Within r²SCAN, Ba3MgSb2O9 in No. 164 (at 300 K) is found to have a wavenumber below which vibrational modes carry 50% of the heat current of 61 cm-1 and a wavenumber below which vibrational modes carry 90% of the heat current of 186 cm-1.
SrAgRhF6 in No. 149 was studied in HSE06, where its electronic part of the relative permittivity (ε_el) equals 2.39, its refractive index equals 1.54, its birefringence equals 0.064, its sub-bandgap reflectance equals 0.046 and its electronic polarisability equals 10.8 Å³ per formula unit.
P-type transport in BaSr2O3 in No. 71 was studied in r²SCAN + SOC, where its S (300 K, doping 1e+18 cm⁻³) equals 728 uV/K, its S (300 K, doping 1e+19 cm⁻³) equals 529 uV/K, its S (300 K, doping 1e+20 cm⁻³) equals 331 uV/K and its S (300 K, doping 1e+21 cm⁻³) equals 131 uV/K.
Li3AlN2 in Ia-3 was studied in r²SCAN, where its distance between the nearest aluminum and nitrogen atoms equals 1.88 Å and its distance between the nearest lithium and nitrogen atoms equals 2.05 Å.
Within HSE06 + SOC, p-type transport in strontium titanate in No. 99 is found to have a maximum S²σ/τ at 300 K of 30 ×10¹⁰ W/(m K² s), a maximum S²σ/τ at 600 K of 65 ×10¹⁰ W/(m K² s) and a maximum S²σ/τ at 900 K of 91 ×10¹⁰ W/(m K² s).
Within HSE06 + SOC, HfZrTiPd4As4 in No. 6 is found to have an intrinsic conductivity normalised by the scattering time τ along the axis of highest σ at 300 K of 28 ×10¹⁸ per Ω m s, an intrinsic conductivity normalised by the scattering time τ along the axis of highest σ at 600 K of 30 ×10¹⁸ per Ω m s, an intrinsic conductivity normalised by the scattering time τ along the axis of highest σ at 900 K of 33 ×10¹⁸ per Ω m s, an undoped σ/τ along the second-best conducting axis at 300 K of 17 ×10¹⁸ per Ω m s, an undoped σ/τ along the second-best conducting axis at 600 K of 19 ×10¹⁸ per Ω m s and an undoped σ/τ along the second-best conducting axis at 900 K of 21 ×10¹⁸ per Ω m s.
Within r²SCAN, MgHgSi2P4 in No. 82 is found to have a maximum phonon frequency of 507 cm-1, a highest LO phonon frequency at Γ of 507 cm-1, a DOS-weighted average phonon frequency ω_av of 276 cm-1, a Debye temperature Θ_D based on the mean phonon frequency ⟨ω⟩ of 529 K, a widest gap in the phonon density of states of 47 cm-1 and a zero-point energy correction of 51.3 meV/atom.
β-tungsten hexachloride was studied in r²SCAN and r²SCAN+rVV10, where its total (electronic + ionic) dielectric constant equals 6.9.